bare TiN(100), surface Ti atom (bonded to 5 N, and to N of the adsorbate; level with the adsorbate-free surface's top heavy atom; one of 3 alike) beside intact adsorbed HfCp(NMe2)3, coverage 0.86 per nm²
functional: PBEsol ΔSCF on r2SCAN+rVV10 geometries
remark: its lab check passed, but had no case like this
Ti 2p3/2 CLS relative to the substrate component: 0.13 eV

clean (001)-oriented C54 TiSi₂ surface, surface Ti atom (bonded to H and 7 Si, and to C and Al of the adsorbate; 0.1 Å above the adsorbate-free surface's top heavy atom) beside intact adsorbed AlMe2Cl, coverage 0.64 × 10¹⁴ cm⁻²
functional: PBEsol ΔSCF on r2SCAN+rVV10 geometries
remark: its lab check passed, but had no case like this; the thin slab distorts; the surface is metastable, as it has a lower form; at best metastable, as a reacted form is lower
Ti 2p3/2 CLS relative to the substrate component: 0.65 eV